Simulation summary

compound, symmetry, system, functional, result
Y3ScAl4, P4/mmm, "substitutional Sn on the Al site (8-fold site), sublattice concentration 1/16", r2SCAN meta-GGA, density of states N(E) averaged over approximately EF ± 0.4 eV 0.508 states/eV per atom
PtAu3, Pmmm, -, r2SCAN meta-GGA, cell parameter a 2.910 Å; b lattice parameter 3.975 Å; lattice parameter c 5.846 Å